Calculated properties

Calculations on Sr2SeTe (P4/nmm, tetragonal) with PBEsol (remark: without LO-TO splitting) yield a highest zone-center phonon frequency of 210 cm⁻¹.

Calculations on Sr4GeSe5 (I4, tetragonal) with HSE06 yield a volume of 29.7 Å³ per atom.